Simulation summary

Nb₃ReS₆Se₂ (Imm2) by HSE06+D3(BJ) -> theoretical electronic band gap 0.00 eV